Simulation summary

| crystal | space group | theory | computed band gap [eV] |
|---|---|---|---|
| RhPt3 | Pmmm | rMS-RPBEl | 0.00 |